compound, symmetry, system, method, energy relative to the unstrained cell [meV/atom], "uniaxial stress, positive in tension [GPa]"
WMo3S4Se4, P3m1, -3% strain applied along the [11-20] axis, PET-MAD-S 1.6+D3(BJ) (machine-learned potential), 11.09, -6.276